Simulation summary

## gas-phase dissociative ionization e⁻ + InCpMe → InCp⁺ + CH3 + 2 e⁻
ωB97M-V//ωB97X-D3(BJ) results
remark: not checked against measurements
thermochemical reaction threshold ΔE(0 K): 8.02 eV

## the gas-phase dissociative electron attachment e⁻ + AlCl3 → AlCl2 + Cl⁻
ωB97M-V//ωB97X-D3(BJ) results
remark: not checked against measurements
thermochemical reaction threshold ΔE(0 K): 1.42 eV

## dissociation of an isolated HfCl₄(NH₃) molecule into HfCl₃(NH₃) and Cl⁻ upon capture of a free electron
B2GP-PLYP-D3(BJ)//ωB97X-D3(BJ) results
remark: not checked against measurements
thermochemical reaction threshold ΔE(0 K): 1.73 eV

## the gas-phase dissociative ionization e⁻ + AlMe2(OH2) → AlMe(OH2) + CH3⁺ + 2 e⁻
B2GP-PLYP-D3(BJ)//ωB97X-D3(BJ) results
remark: not checked against measurements
thermochemical reaction threshold ΔE(0 K): 11.85 eV

## gas-phase dissociative ionization e⁻ + SnMe3(OSiH3) → SnMe3⁺ + SiH3O + 2 e⁻
B2GP-PLYP-D3(BJ)//ωB97X-D3(BJ) results
remark: not checked against measurements
thermochemical reaction threshold ΔE(0 K): 10.76 eV

## gas-phase EI fragmentation SiCl₂(OSiH₃) + e⁻ → [SiCl(OSiH₃)]⁺ + Cl + 2e⁻
ωB97M-V//ωB97X-D3(BJ) results
remark: not checked against measurements
thermochemical reaction threshold ΔE(0 K): 11.76 eV

## the gas-phase dissociative electron attachment e⁻ + TiHF2 → TiF2⁻ + H
CCSD(T)//ωB97X-D3(BJ) results
remark: not checked against measurements
thermochemical reaction threshold ΔE(0 K): 1.76 eV

## ion-pair production in the gas phase (e + MoCl(NH₂) → Mo(NH₂)⁺ + Cl⁻ + e)
B2GP-PLYP-D3(BJ)//ωB97X-D3(BJ) results
remark: not checked against measurements
thermochemical reaction threshold ΔE(0 K): 7.71 eV

## the gas-phase dissociative electron attachment e⁻ + Pt(CO)2(NCMe) → Pt(CO)(NCMe)⁻ + CO, NCMe: acetonitrile
r²SCAN-D4//ωB97X-D3(BJ) results
remark: not checked against measurements
thermochemical reaction threshold ΔE(0 K): 0.20 eV

## the gas-phase dissociative ionization e⁻ + CdH2 → CdH⁺ + H + 2 e⁻
ωB97M-V//ωB97X-D3(BJ) results
remark: not checked against measurements
thermochemical reaction threshold ΔE(0 K): 10.60 eV

## gas-phase dipolar dissociation e⁻ + TaCl₅(NH₃) → TaCl₅⁻ + NH₃⁺ + e⁻
PBE0-D3(BJ)//ωB97X-D3(BJ) results
remark: not checked against measurements
thermochemical reaction threshold ΔE(0 K): 8.71 eV

## gas-phase ion-pair formation e⁻ + AlBr3(NHMe2) → AlBr2(NHMe2)⁺ + Br⁻ + e⁻
CCSD(T)//ωB97X-D3(BJ) results
remark: not checked against measurements
thermochemical reaction threshold ΔE(0 K): 7.16 eV